Within PBE+D3(BJ), In2GaSe2S (Cm) is found to have an average interlayer spacing of 8.128 Å.